DFT results

| formula | space group | method | magnetization M [μ_B/atom] |
|---|---|---|---|
| Ta6IrSi | Pm-3 | r2SCAN meta-GGA | 0.0 |
| NaIrH3 | Pm-3m | DFT (PBEsol) | 0.0 |